Computed values

crystal & case & method & remark & result \\
\hline
aqueous cleavage of the Si-N bond of SiF3-NHSiH3 (a cluster model of silicon nitride) by water (helped by acetic acid) & 3 added explicit waters, c(etchant) = 1 mol/L, associative path instead of the lowest path located & PBE0-D3(BJ)/SMD//B3LYP-D4 & this method missed its lab check; rough, as a constrained structure stands in for a saddle; ωB97M-V's Si-N barriers are far below those from measured etch rates & Δ‡G at 25 °C (greatest increase from the reactants or any preceding local minimum) 27.6 kJ mol⁻¹ \\
isolated neutral Se–Xe diatomic system & lowest-lying state found, unrestricted orbitals & scalar-relativistic r2SCAN & - & number of unpaired electrons (n$_{α}$ − n$_{β}$) at r = 0.8 Å 0.00; number of unpaired electrons (n$_{α}$ − n$_{β}$) at r = 0.9 Å 0.00; number of unpaired electrons (n$_{α}$ − n$_{β}$) at r = 1 Å 0.00; number of unpaired electrons (n$_{α}$ − n$_{β}$) at r = 1.1 Å 0.00; number of unpaired electrons (n$_{α}$ − n$_{β}$) at r = 1.2 Å 0.00; number of unpaired electrons (n$_{α}$ − n$_{β}$) at r = 1.3 Å 0.00 \\
gas-phase reaction Si(CH3)3(OCH3) + SiF(OH)(OSiH3)2 → Si(CH3)3(OSiF(OSiH3)2) + CH3OH & second reactant: a molecular model of a silanol beside a fluoride; surface modeled: silica & transition-state theory with Eckart tunneling on r2SCAN-D4//ωB97X-D3(BJ) & not checked against measurements & log10(k$_{∞}$/cm³ molecule⁻¹ s⁻¹) at 100 °C -30.1; log10(k$_{∞}$/cm³ molecule⁻¹ s⁻¹) at 200 °C -27.4; log10(k$_{∞}$/cm³ molecule⁻¹ s⁻¹) at 300 °C -25.7; log10(k$_{∞}$/cm³ molecule⁻¹ s⁻¹) at 400 °C -24.5 \\
Si2H6 adsorbed on Si-terminated TiSi(210) (axes b < c < a) & - & r2SCAN+rVV10//rev-vdW-DF2 & the same calculation in rev-vdW-DF2 missed its lab check; an adsorbate has partly split & adsorption energy (negative values indicate binding) -2.00 eV; formation energy with SiH$_{4}$(g) and H$_{2}$(g) as reference states -1.87 eV \\